Calculated properties

| Crystal | Symmetry | System | Theory | Calculated min. direct gap [eV] |
|---|---|---|---|---|
| BiBr3 | C2/m | +1% biaxial strain in the (001) plane, other dimensions held | HISS | 3.751 |
| SnMg4Se2Te3 | R3m | under biaxial strain of +2% in the (0001) plane, other dimensions fixed | r2SCAN+rVV10 | 1.385 |
| SnAgP | R3m | - | r2SCANh | 2.244 |
| CaKRbH4 | I4mm | +1.8% [001]/[100] shear strain | RS-DDH | 6.011 |